compound, system, theory, remark, quadrupole coupling C_Q of ¹⁷O [MHz]
amorphous InGaZnO4 (cooled at 270 K/ps), "O atom (bonded to 1 In and 2 Ga; 2.46 Å from the defect) at an O vacancy with one H 3.6 Å away (charge -1; as H on metal; the missing O was bonded to 2 In and 1 Ga; the metals nearest to the vacant site are Zn at 1.5 Å, In at 1.9 Å, Zn at 2.1 Å, Zn at 2.6 Å and Ga at 3.0 Å)", LAK on r2SCAN geometries, "such values missed their lab check; a learned potential made the glass; metals trap two of the electrons, and in HSE06 such forms are almost never as stable as charge +1; includes a lasting rearrangement of the glass", 4.29